DFT results

Within r²SCAN+rVV10, the band of the rock of BH2 bonded to Ge and Si (one mode per cell) at the reacting site after the step BH3(g) → BH2* + H* (at the two atoms of one dimer (bare Si and bare Ge)) on otherwise H-passivated Si(001)-(2×1) surface (computational cell 2.4 nm² in area) (remark: the product may have lower forms) is found to have a share of the named motion in the band of 75 %.

The band of the umbrella of CH3 bonded to N (mixed with the antisymmetric deformation of CH3 bonded to N; 2 modes per cell) at the reacting site before the step NMe2* + H* → HNMe2 (earlier: HNMe2 dissociates at a bond to H) on uncovered (0001) face of ruthenium (computational cell 1.0 nm² in area) was studied in r²SCAN+rVV10, where its share of the named motion in the band equals 77 %.

The band of the torsion of SH bonded to Zn (mixed with the torsion of SH2 bonded to Zn; the lower in wavenumber of 2 such; one mode per cell) on zinc-blende ZnS(110), with one H2S for each top Zn, a third of them split into SH and H (1.2 nm² cell) was studied in r²SCAN+rVV10, where its share of the named motion in the band equals 69 %.

The band of the rock of CH3 bonded to Si (the highest in wavenumber of 3 such; 3 modes per cell) at the reacting site after the step O-H* + SiMe3(NMe2) → O-SiMe3* + HNMe2 on OH/H-terminated Ge(100)-(2×1) (one of each per dimer, all OH on the same side of the dimer row) (computational cell 1.3 nm² in area) was studied in r²SCAN+rVV10 (remark: the product may have lower forms), where its share of the named motion in the band equals 78 %.

Within r²SCAN+rVV10, the band of the rock of CH3 bonded to N (the 2nd highest in wavenumber of 6 such; one mode per cell) at the reacting site after the step O-H* + SiMe2(NMe2)2 → O-SiMe(NMe2)2* + CH4 on amorphous SiO2 surface model (OH coverage = 4.1 nm⁻²) (computational cell 1.5 nm² in area) (remark: one small patch, and a learned potential made the glass; the product may have lower forms) is found to have a share of the named motion in the band of 61 %.

The band of the torsion of NH2 bonded to Ga (mixed with the Ga-N stretch of NH2 bonded to Ga; the 2nd highest in wavenumber of 4 such; 2 modes per cell) on GaN(0001) with a full mixed monolayer on the first-layer Ga atoms (75% NH2, 25% NH3) (computational cell 1.0 nm² in area) was studied in r²SCAN+rVV10 (remark: the slab has an unscreened polarization field), where its share of the named motion in the band equals 51 %.

Within r²SCAN+rVV10, the band of the bend of OH bonded to two Al and Mo (mixed with the bend of OH bonded to two Al; the highest in wavenumber of 4 such; one mode per cell) at the reacting site after the step O-H* + MoOCl4 → O-MoOCl3* + HCl on hydroxylated α-Al2O3(0001) with a bridging OH density of 15.3 nm⁻² (computational cell 1.4 nm² in area) (remark: the product may have lower forms) is found to have a share of the named motion in the band of 59 %.

Within r²SCAN+rVV10, the band of the bend of NH bonded to Al and Mo (mixed with the antisymmetric Mo-O stretch of O bonded to Mo; one mode per cell) at the reacting site after the step N-H* + MoO2Cl2 → N-MoO2Cl* + HCl on (NH2 + H)/AlN(10-10) at full coverage (one NH2 atop each surface Al, one H atop each surface N) (computational cell 0.9 nm² in area) (remark: the product may have lower forms) is found to have a share of the named motion in the band of 51 %.